CsRb2OsO4 in I-4m2, Rh substituting for Os, 1 in 4 / DFT (r2SCAN) / total spin moment ms of the cell 4.995 μ_B / largest local magnetic moment (spin contribution) 1.450 μ_B